Calculated properties

Q: What does transition-state theory on RPBE//r2SCAN+rVV10 give for the etch step (*Ge)GeHF2 + H2O(g) → *GeH + GeHF2(OH)(g) (H2O breaking the last Ge-Ge back bond) on slab of Ge(111) whose top-layer atoms are each capped with one H (1.25 nm² surface cell) (remark: r2SCAN+rVV10 missed its lab check on barriers)?
A: The log10 of the forward rate per vacant site (s⁻¹) from the gas at a reactant partial pressure of 1 Torr and 25 °C is -26.5, the log10 of the forward rate per vacant site (s⁻¹) from the gas at a reactant partial pressure of 1 Torr and 250 °C is -13.9 and the log10 of the forward rate per vacant site (s⁻¹) from the gas at a reactant partial pressure of 1 Torr and 600 °C is -7.0.

Q: What does transition-state theory on HSE06-D3(BJ)//r2SCAN+rVV10 with a ωB97M-V cluster correction give for the etch step (*O)SiF3 + H2O(g) → *OH + SiF3(OH)(g) (H2O breaking the last Si-O back bond; once the site has reacted with 2 HF) on α-SiO2 (quartz) (10-10) with 7.6 vicinal Si–OH per nm² (1.31 nm² surface cell) (remark: r2SCAN+rVV10 missed its lab check on barriers)?
A: The log10 of the forward rate per vacant site (s⁻¹) from the gas at a reactant partial pressure of 1 Torr and 25 °C is -9.8, the log10 of the forward rate per vacant site (s⁻¹) from the gas at a reactant partial pressure of 1 Torr and 250 °C is -5.1, the log10 of the forward rate per vacant site (s⁻¹) from the gas at a reactant partial pressure of 1 Torr and 600 °C is -2.5, the log10(k/s⁻¹) for barrier crossing from the adsorbed state at 25 °C is -9.2, the log10(k/s⁻¹) for barrier crossing from the adsorbed state at 250 °C is -0.2 and the log10(k/s⁻¹) for barrier crossing from the adsorbed state at 600 °C is 4.5.